We ran r²SCAN+rVV10 on Ta2Co (space group I4/mcm) and found that its shear modulus G is 85 GPa and its Young's modulus is 229 GPa.
We ran r2SCAN on alpha-ThSi2-type LaGe2 (space group I41/amd) and found that its shear modulus G is 18 GPa and its Young's modulus is 49 GPa.
We ran r2SCAN on tetragonal Na₅GdMo₄O₁₆ (space group I4₁/a, #88) and found that its shear modulus G is 23 GPa and its Young's modulus is 62 GPa.
We ran r2SCAN on Ni4B3 (space group C2/c) and found that its shear modulus G is 101 GPa and its Young's modulus is 266 GPa.
We ran PBEsol on orthorhombic Zr₄AlN₂ (space group Cmcm, #63) and found that its shear modulus G is 99 GPa and its Young's modulus is 248 GPa.
When tetragonal La₂Rh₂Cd (space group P4/mbm, #127) is calculated with r2SCAN, the shear modulus G is 21 GPa and the Young's modulus is 57 GPa.
We ran r²SCAN+rVV10 on orthorhombic ScZr₂N₃ (space group Immm, #71) and found that its shear modulus G is 176 GPa and its Young's modulus is 429 GPa.
When Ag2MoO4 (space group Fd-3m) is calculated with r²SCAN+U+rVV10, the shear modulus G is 13 GPa and the Young's modulus is 38 GPa.
When monoclinic ScIn₃N₄ (space group Cm, #8) is calculated with r²SCAN+rVV10, the shear modulus G is 51 GPa and the Young's modulus is 137 GPa.
We ran r²SCAN+U on Li2Fe(SO4)2 (space group P21/c) and found that its shear modulus G is 28 GPa and its Young's modulus is 71 GPa.
We ran r²SCAN+rVV10 on rhombohedral InSnTe₂ (space group R3̄m, #166) and found that its shear modulus G is 17 GPa and its Young's modulus is 45 GPa.
When hexagonal CaY₂Ga₆ (space group P6/mmm, #191) is calculated with r2SCAN, the shear modulus G is 55 GPa and the Young's modulus is 132 GPa.